Compound & Space group & System & Theory & Remark & Diffusion barrier along [001] without ZPE correction [eV] & E$_{m}$ along [001] (with ZPE) [eV] \\
\hline
tantalum mononitride & P$\bar{6}$2m, hexagonal & B interstitial migration, at rest B takes a site of N and pushes that atom out & r2SCAN & not checked against measurements & 3.22 & 3.19 \\